Simulation summary

Formula, System, Functional, Remark, Result
gas-phase reaction WCp2H2 + HF → WCp2HF + H2, -, ωB97M-V//PBE0-D3(BJ), -, "reaction enthalpy at 298 K -12.7 kJ mol⁻¹; ΔG (298 K, 1 bar) -7 kJ mol⁻¹; ΔG (500 K, 1 bar) -4 kJ mol⁻¹; ΔG (700 K, 1 bar) -1 kJ mol⁻¹"
gas-phase reaction BMe2(iBu) → BHMe2 + Me2C=CH2, -, PBE0-D3(BJ), not checked against measurements, reaction enthalpy at 298 K 126.8 kJ mol⁻¹; entropy change of the reaction at 298 K and 1 bar 170 J/(mol K)
gas-phase reaction WO2Cl → WOCl + O, -, CCSD(T)//PBE0-D3(BJ), not checked against measurements, reaction enthalpy at 298 K 683.6 kJ mol⁻¹
gas-phase reaction Hf(CH3)2Cp2 + SiF(OH)(OSiH3)2 → Hf(OSiF(OSiH3)2)(CH3)Cp2 + CH4, second reactant: a molecular model of a silanol beside a fluoride; surface modeled: silica, ωB97M-V//ωB97X-D3(BJ), not checked against measurements, enthalpy of reaction at 298 K -208.3 kJ mol⁻¹; Gibbs free energy of reaction at 100 °C and 1 bar -179.7 kJ mol⁻¹; Gibbs free energy of reaction at 200 °C and 1 bar -171.3 kJ mol⁻¹; Gibbs free energy of reaction at 300 °C and 1 bar -162.5 kJ mol⁻¹; Gibbs free energy of reaction at 400 °C and 1 bar -153.6 kJ mol⁻¹
homogeneous gas-phase silylation step Nb(CH3O)5 + SiH4 → Nb(CH3O)4(SiH3) + CH3OH, -, r2SCAN-D4//ωB97X-D3(BJ), not checked against measurements, enthalpy of reaction at 298 K 121.1 kJ mol⁻¹
gas-phase reaction Pt(CH3)3Cp → Pt(CH3)2Cp + CH3, -, r2SCAN-D4//PBE0-D3(BJ), not checked against measurements, reaction enthalpy at 298 K 201.8 kJ mol⁻¹
gas-phase reaction Zr(NMe2)3(NEt2) → Zr(NHEt)(NMe2)3 + C2H4, -, PBE0-D3(BJ), not checked against measurements, reaction enthalpy at 298 K 95.9 kJ mol⁻¹; entropy change of the reaction at 298 K and 1 bar 177 J/(mol K)
gas-phase reaction HfI4 + Si(NH2)4 → Hf(NH2)I3 + SiI(NH2)3, second reactant: a molecular model of an amino group; surface modeled: silicon nitride, PW6B95-D3(BJ)//ωB97X-D3(BJ), "not checked against measurements; the pair has a much lower bound form, so the molecule may stay on the site instead", enthalpy of reaction at 298 K 42.9 kJ mol⁻¹
the gas-phase abstraction Ir(MeCp)(cod) + OH → Ir(cyclo[C(CH2)CHCHCHCH])(cod) + H2O, "cod: 1,5-cyclooctadiene", PW6B95-D3(BJ)//ωB97X-D3(BJ), the same calculation in ωB97M-V missed its lab check on transition metals' reaction enthalpies, enthalpy of reaction at 298 K -110.7 kJ mol⁻¹
gas-phase reaction WF6 + cyclo[OSiH2OSiH2] → W(OSiH2OSiH2F)F5, second reactant: a molecular model of a siloxane ring of two Si; surface modeled: silica, PW6B95-D3(BJ)//ωB97X-D3(BJ), not checked against measurements, enthalpy of reaction at 298 K -177.0 kJ mol⁻¹
gas-phase reaction Li(NMe2) → LiH + MeN=CH2, -, r2SCAN-D4//PBE0-D3(BJ), not checked against measurements, reaction enthalpy at 298 K 150.2 kJ mol⁻¹
metathesis reaction NbCl5 + BH3 → NbHCl4 + BH2Cl in the gas phase, -, PW6B95-D3(BJ)//ωB97X-D3(BJ), not checked against measurements, enthalpy of reaction at 298 K 3.5 kJ mol⁻¹